{"compound": "gas-phase dissociative ionization e⁻ + ZnMeBr → ZnMe + Br⁺ + 2 e⁻", "method": "B2GP-PLYP-D3(BJ)//ωB97X-D3(BJ)", "remark": "not checked against measurements", "thermochemical onset at 0 K [eV]": 15.75}
{"compound": "gas-phase dissociative electron attachment e⁻ + InCpMe2 → InMe2⁻ + Cp", "method": "B2GP-PLYP-D3(BJ)//ωB97X-D3(BJ)", "remark": "not checked against measurements", "thermochemical onset at 0 K [eV]": 1.46}
{"compound": "the gas-phase dissociative ionization e⁻ + AlH3(thf) → AlH3⁺ + THF + 2 e⁻", "system": "thf: tetrahydrofuran", "method": "PBE0-D3(BJ)//ωB97X-D3(BJ)", "remark": "not checked against measurements", "thermochemical onset at 0 K [eV]": 11.26}
{"compound": "gas-phase dissociative ionization e⁻ + V(O)Me → VMe + O⁺ + 2 e⁻", "method": "PBE0-D3(BJ)//ωB97X-D3(BJ)", "remark": "not checked against measurements", "thermochemical onset at 0 K [eV]": 19.97}